{"formula": "a-GaZnO (Ga:Zn = 1:2)", "case": "O atom (bonded to 4 Zn at 1.93 to 2.07 Å), defect-free, quenched sample 4", "xc": "r²SCAN with semicore states", "remark": "such values missed their lab check; a learned potential made the glass", "¹⁷O quadrupole coupling C_Q (eQV_zz/h) [MHz]": -1.62}
{"formula": "rutile TiO2", "sg": "P4_2/mnm, #136", "case": "Pt_Ti center, charge +2, spin 1, about C1 symmetry, nucleus: Pt with 6 O at 1.91 to 1.97 Å, part of the defect, 1.91 Å from the atom with the most spin", "xc": "DD-PBE0 on HSE06 geometries", "remark": "transition-metal guests' couplings missed their lab check; much of the isotropic part may be the PAW potential's error; the orbital term is left out, and may be large", "¹⁹⁵Pt isotropic hyperfine constant [MHz]": -479}
{"formula": "HfO2", "sg": "Pca2_1, #29", "case": "H_i-F_O complex, charge -1, spin 1/2, on the O site with 3 Hf at a mean 2.10 Å, about C1 symmetry, nucleus: Hf with 6 O at 2.10 to 2.41 Å, 1 F at 2.13 Å and 1 H at 2.19 Å, 3.52 Å from the atom with the most spin", "xc": "r²SCAN on HSE06 geometries", "remark": "hardly checked against measurements for such a metal; this charge is never the stable one; the electron may be partly the host's own; the orbital term is left out, and may be large; the isotropic part lacks core polarization", "isotropic hyperfine coupling constant of ¹⁷⁷Hf [MHz]": 62.1, "¹⁷⁷Hf anisotropic hyperfine parameter b (A∥ = a + 2b) [MHz]": 5.96}
{"formula": "Si–O bond cleavage in SiF3-OSiH3 (a cluster model of SiO2) by OH⁻ in aqueous solution", "case": "no further explicit waters, etchant at 1 mol/L, associative path", "xc": "ωB97M-V/SMD//B3LYP-D4", "remark": "this method missed its lab check; with so few waters the barrier may be far off", "gas-phase electronic term ΔE‡_gas of the Gibbs energy of activation at 25 °C [kJ mol⁻¹]": 68.4, "continuum solvation contribution to ΔG‡ at 25 °C [kJ mol⁻¹]": 32.0, "ZPE part of the Gibbs barrier (25 °C) [kJ mol⁻¹]": -6.6, "thermal contribution to the activation enthalpy (excluding zero-point energy) at 25 °C [kJ mol⁻¹]": -0.2, "entropic contribution (−TΔS‡) to the Gibbs free energy of activation at 25 °C [kJ mol⁻¹]": -0.9}
{"formula": "amorphous In-Ga-Zn oxide (In:Ga:Zn = 3:2:1)", "case": "O atom (bonded to 1 Ga and 3 Zn; 2.69 Å from the defect) at an O vacancy (charge 0; the missing O was bonded to 1 In, 1 Ga and 2 Zn; nearest metals In at 1.7 Å, Zn at 1.9 Å, Zn at 2.2 Å, Ga at 2.6 Å and In at 3.6 Å)", "xc": "r²SCAN", "remark": "such values missed their lab check; a learned potential made the glass; includes a lasting rearrangement of the glass", "¹⁷O quadrupole coupling C_Q (eQV_zz/h) [MHz]": -2.77, "quadrupolar asymmetry": 0.35}
{"formula": "amorphous indium gallium zinc oxide with an atomic ratio of In:Ga:Zn = 1:3:6", "case": "O atom (bonded to 1 Ga and 3 Zn; 3.20 Å from the defect) at an O vacancy (charge +2; the missing O was bonded to 1 Ga and 3 Zn; nearest metals Zn at 2.3 Å, Zn at 2.5 Å, Zn at 2.6 Å, Ga at 2.8 Å and Zn at 3.2 Å)", "xc": "HSE06 on r²SCAN geometries", "remark": "such values missed their lab check; a learned potential made the glass; includes a lasting rearrangement of the glass", "¹⁷O quadrupole coupling C_Q (eQV_zz/h) [MHz]": -2.10}
{"formula": "a-InGaO (In:Ga = 1:5)", "case": "O atom (bonded to 3 Ga; 2.39 Å from the defect) at an O vacancy holding one H (charge -1; as H on metal; the missing O was bonded to 1 In and 2 Ga; nearest metals Ga at 1.6 Å, Ga at 2.0 Å, In at 2.2 Å, Ga at 3.3 Å and Ga at 3.3 Å)", "xc": "r²SCAN", "remark": "not checked against measurements; a learned potential made the glass; metals trap two of the electrons, and in HSE06 such forms are almost never as stable as charge +1; without the cell's charged background, about 0.2 eV higher per unit of positive charge; with the core hole its sign may differ", "initial-state O 1s core-level binding energy shift relative to the O average in the defect-free film [eV]": 0.18, "initial-state O 1s core-level shift (CLS) from the same atom's binding energy in the pristine structure [eV]": -0.07}
{"formula": "the reaction SiCl2I2* → SiClI2* + Cl* on Ni/Si-terminated NiSi(010) (axes b < a < c)", "xc": "r²SCAN+rVV10//rev-vdW-DF2", "remark": "not checked against measurements", "ΔEr (each adsorbed species calculated separately) [eV]": -1.57}
{"formula": "β-Ga2O3 (C2/m) with substitutional Y_Ga at a concentration of 3.2×10²¹ cm⁻³ (8.33% of Ga sites)", "case": "periodic array of neutral dopants, site beside 6 O, at the undoped r2SCAN lattice, no spin-orbit coupling", "xc": "r²SCAN", "remark": "not checked against measurements", "no. of free carriers per dopant (host conduction or valence band)": 0.00}
{"formula": "amorphous SiO2 with a surface fluorine density of 4.1 nm⁻²", "case": "N atom (bonded to 2 C and Hf; one of 3 alike) of intact adsorbed Hf(NEtMe)4, coverage 0.69 per nm²", "xc": "r²SCAN+rVV10", "remark": "one small patch, and a learned potential made the glass; the surface is metastable, as it has a lower form", "length of the N–C bond [angstrom]": 1.45, "length of the N–Hf bond [angstrom]": 2.04, "height z (z = 0 at the top heavy atom of the adsorbate-free surface) [angstrom]": 1.9}
{"formula": "W-N scission by H3PO4 at an oxidized W nitride surface (aqueous, cluster model WO2(OH)-NHWO2OH)", "case": "3 further explicit waters, etchant at 1 mol/L, an alternative to the lowest path found, a path on which the metal first binds the new group", "xc": "PBE0-D3(BJ)/SMD//B3LYP-D4", "remark": "this method missed its lab check; the metal has fewer neighbors than in many solids, so may react far more easily than its film; the metal may hold too few waters; ωB97M-V's barriers on metals are below measured ones; forms with a further bridge, which can be much lower, were left out", "overall free-energy barrier ΔG‡ (25 °C, largest climb from the reactants or any earlier minimum) [kJ mol⁻¹]": 30.3}
{"formula": "near-interface O_i at the GaN(0001)/Al2SiO5 interface", "case": "1.3 Å into the GaN from interface 2, the N face, (000-1), of GaN against Al2SiO5, bonded to 4 Ga at charge +2, bonded to 3 Ga at charge -2", "xc": "HSE", "remark": "one site in one model; includes a wider rearrangement of the stack; this method missed its lab check", "E(0/-2) − EV, with EV of GaN [eV]": 2.60, "trap depth below the GaN conduction band edge, 0/-2 transition [eV]": 0.61, "(0/-2) charge transition level above the a-Al2SiO5 VBM [eV]": 3.55, "EC − Et (0/-2, a-Al2SiO5) [eV]": 2.17}
{"formula": "a-InZnO (In:Zn = 1:2)", "case": "Zn atom (bonded to 4 O; 3.33 Å from the defect) at interstitial H (charge +1; as a hydroxyl; nearest metals Zn at 2.2 Å, Zn at 2.5 Å, In at 2.6 Å, In at 2.6 Å and In at 2.8 Å)", "xc": "r²SCAN", "remark": "not checked against measurements; a learned potential made the glass; without the cell's charged background, about 0.2 eV higher per unit of positive charge; with the core hole its sign may differ", "initial-state Zn 1s core-level binding energy shift relative to the Zn average in the defect-free film [eV]": 0.09, "initial-state Zn 1s core-level shift (CLS) from the same atom's binding energy in the pristine structure [eV]": 0.07}
{"formula": "wurtzite GaN", "sg": "P63mc", "case": "Ca on Ga's site next to Fe on Ga's site, charge 0, spin 2, about Cs symmetry, nucleus: N with 1 Fe at 1.82 Å, 2 Ga at 1.96 Å and 1 Ca at 2.28 Å, 1.82 Å from the atom with the most spin", "xc": "PBEsol on HSE06 geometries", "¹⁴N isotropic hyperfine coupling constant [MHz]": 4.08, "¹⁴N dipolar HFCC A_dip (A∥ = A_iso + 2A_dip) [MHz]": -1.76, "CQ(¹⁴N) [MHz]": 1.27, "net unpaired spin inside the atomic Voronoi polyhedron [electrons]": 0.156}
{"formula": "RuSi", "sg": "Pm-3m, #221", "case": "Fe_Si center, rich limits set by the pure elements or spontaneous vacancies, ignoring other compounds", "xc": "RPBE on r²SCAN geometries", "remark": "not checked against measurements", "solution energy of Fe under Ru-rich conditions, relative to bulk Fe [eV]": 0.43, "solution energy of Fe under Si-rich conditions, relative to bulk Fe [eV]": 0.90}
{"formula": "a-InGaO (In:Ga = 2:1)", "case": "In atom (bonded to 6 O; 3.51 Å from the defect) at an O vacancy holding one H (charge +1; as H on metal; the missing O was bonded to 4 In; nearest metals In at 2.0 Å, In at 2.2 Å, In at 2.3 Å, In at 2.6 Å and In at 3.6 Å)", "xc": "r²SCAN", "remark": "such values missed their lab check, which had only other elements; a learned potential made the glass", "C_Q(¹¹⁵In) [MHz]": -125, "quadrupolar asymmetry": 0.31}